Compound & Case & Method & Remark & Nuclear quadrupole coupling constant C_Q of ¹⁷O [MHz] & Asymmetry parameter η of the electric field gradient tensor \\
\hline
amorphous-phase InGaZnO4 & O atom (bonded to 1 Ga and 2 Zn; 2.74 Å from the defect) at an O vacancy holding one H (charge -1; as H on metal; the missing O was bonded to 1 In, 1 Ga and 1 Zn; nearest metals Ga at 1.8 Å, Zn at 2.1 Å, In at 2.6 Å, Zn at 2.7 Å and Zn at 3.3 Å) & r²SCAN & such values missed their lab check; a learned potential made the glass; it may ionize in a larger cell; metals trap two of the electrons, and in HSE06 such forms are almost never as stable as charge +1; includes a lasting rearrangement of the glass & 2.91 & 0.78 \\